Computed values

crystal; case; functional; remark; ΔH_298 with respect to the isolated reactants [kJ/mol]
product complex of the gas-phase protolysis NiCp(NO) + HCOOH → Ni(HCOO)(NO) + CpH; multiplicity: singlet; PBE0-D3(BJ)//ωB97X-D3(BJ); "not checked against measurements; spin-contaminated"; 12.4
reactant complex of the gas-phase abstraction Hf(N(CH3)2)3Cp + CH3 → Hf(CH3NCH2)(N(CH3)2)2Cp + CH4; in the doublet electronic state; PBE0-D3(BJ)//ωB97X-D3(BJ); not checked against measurements; -7.9
gas-phase MoO2(C2H5)Br + Zn(C2H5)2 ligand-exchange product complex before dissociation into MoO2(C2H5)2 and Zn(C2H5)Br; multiplicity: singlet; PW6B95-D3(BJ)//ωB97X-D3(BJ) (ωB97X-V for some structures); not checked against measurements; -115.0
the reactant complex of the gas-phase protolysis MoHCp(CO)3 + HCOOH → MoH(HCOO)(CO)3 + CpH; singlet; PBE0-D3(BJ)//ωB97X-D3(BJ); not checked against measurements; -20.1
reactant complex of the gas-phase ligand exchange Sc(N(CH3)2)3 + Si2H6 → ScH(N(CH3)2)2 + CH3N(CH3)SiH2SiH3; multiplicity: singlet; PBE0-D3(BJ)//ωB97X-D3(BJ); not checked against measurements; -39.7
an intermediate of the gas-phase ligand exchange Mo((CH3)3CN)2(N(CH3)2)2 + BH3 → MoH((CH3)3CN)2(N(CH3)2) + BH2N(CH3)2; singlet, with both the old and the new bonds; PW6B95-D3(BJ)//ωB97X-D3(BJ); not checked against measurements; -168.7
reactant adduct in the vapor-phase ligand-exchange step ZrHCl3 + BH3 → ZrH2Cl2 + BH2Cl; multiplicity: singlet; r²SCAN-D4//ωB97X-D3(BJ); not checked against measurements; -226.2
reactant complex of the gas-phase abstraction Al(CH3CH(CH3)O)(CH3)2 + Cl → Al(CH3CH(CH2)O)(CH3)2 + HCl; in the doublet electronic state; ωB97M-V//ωB97X-D3(BJ); not checked against measurements; -188.3
precursor complex for gas-phase protolysis, SnCl2 + HN(CH3)2 → Sn(N(CH3)2)Cl + HCl; multiplicity: singlet; r²SCAN-D4//ωB97X-D3(BJ); not checked against measurements; -112.9
reactant-side complex along the gas-phase abstraction path from SnCl2 + CH3 to SnCl + CH3Cl; in the doublet electronic state; ωB97M-V//ωB97X-D3(BJ); not checked against measurements; -96.1
prereaction complex for the insertion ReCl5(g) + SiF2(g) → Re(SiClF2)Cl4(g); total spin 1; PBE0-D3(BJ)//ωB97X-D3(BJ); "not checked against measurements; strong spin-orbit coupling is left out"; -23.1
pre-reactive complex for the silylation reaction PtCl2(CO)2 + Si2Cl6 → Pt(SiCl3)Cl(CO)2 + SiCl4 in the gas phase; multiplicity: singlet; r²SCAN-D4//ωB97X-D3(BJ); not checked against measurements; -16.8
product complex of the gas-phase ligand exchange Pt(CH3)2(cod) + Al(N(CH3)2)3 → Pt(N(CH3)2)(CH3)(cod) + Al(N(CH3)2)2(CH3); "singlet; cod: 1,5-cyclooctadiene"; PW6B95-D3(BJ)//ωB97X-D3(BJ); not checked against measurements; -50.9
intermediate of the gas-phase silylation Ti(N(CH3)2)4 + SiH2Cl2 → Ti(N(CH3)2)3(SiHCl2) + HN(CH3)2; on the singlet surface, old Ti-N bond retained and new H-N bond formed, other reacting bonds absent; PW6B95-D3(BJ)//ωB97X-D3(BJ); not checked against measurements; 57.5
product-side complex of the gas-phase protolysis Co(CH2CHCH2)(CO)3 + CH3CH(CH3)OH = Co(CH3CH(CH3)O)(CO)3 + CH3CHCH2; multiplicity: singlet; r²SCAN-D4//ωB97X-D3(BJ) (ωB97X-V for some structures); not checked against measurements; 25.3
the reactant complex of the gas-phase protolysis MoOCl3F + HF → MoOCl2F2 + HCl; singlet; PW6B95-D3(BJ)//ωB97X-D3(BJ); not checked against measurements; -25.9
pre-reactive complex for the silylation reaction MoBr4 + Si2Cl6 → Mo(SiCl3)Br3 + SiBrCl3 in the gas phase; total spin 1; ωB97M-V//ωB97X-D3(BJ); not checked against measurements; -14.9
pre-reaction complex of the gas-phase protolysis Ta(CH3)3Cl2 + CH3SH → Ta(CH3S)(CH3)3Cl + HCl; multiplicity: singlet; ωB97M-V//ωB97X-D3(BJ); not checked against measurements; -25.0
reactant adduct in the vapor-phase ligand-exchange step Mo(CH2CHCH2)4 + Al(CH3)3 → Mo(CH2CHCH2)3(CH3) + Al(CH2CHCH2)(CH3)2; multiplicity: singlet; PBE0-D3(BJ)//ωB97X-D3(BJ); not checked against measurements; -36.2
the reactant complex of the gas-phase ligand exchange ScBr3 + SiCl4 → ScBr2Cl + SiBrCl3; singlet; PW6B95-D3(BJ)//ωB97X-D3(BJ); not checked against measurements; -55.1
pre-reaction complex of the gas-phase protolysis Ti(OH)Br3 + H2O → Ti(OH)2Br2 + HBr; multiplicity: singlet; PW6B95-D3(BJ)//ωB97X-D3(BJ); not checked against measurements; -33.6
product complex of the gas-phase protolysis MnCp2 + HCl → MnCpCl + CpH; sextet; ωB97M-V//ωB97X-D3(BJ); "not checked against measurements; a ground state's spin is unsure"; -86.7
gas-phase MoO2Br2 + GeH4 ligand-exchange product complex before dissociation into MoH(O)2Br and GeH3Br; multiplicity: singlet; PBE0-D3(BJ)//ωB97X-D3(BJ); not checked against measurements; 44.1
the product complex of the gas-phase ligand exchange MoO2(acac)2 + BH3 → MoH(O)2(acac) + BH2OC(CH3)(CHC(CH3)(O)); "singlet; acac: acetylacetonate"; PW6B95-D3(BJ)//ωB97X-D3(BJ); not checked against measurements; -113.3